First-principles data

[PET-OMat-S (machine-learned potential)] MoPd12 (space group Im-3): volume = 15.8 Å³/atom
[rev-vdW-DF2] monoclinic MoPt2Se5Te (space group Cm), -0.75% uniaxial strain along [010]: volume = 22.9 Å³/atom
[HISS] Ta4Ir (space group I4/m): volume = 17.0 Å³/atom
[PET-OMat-S+D3(BJ) (machine-learned potential)] orthorhombic titanium dichloride (space group Fmm2), +1% biaxial strain in the (010) plane: volume = 19.4 Å³/atom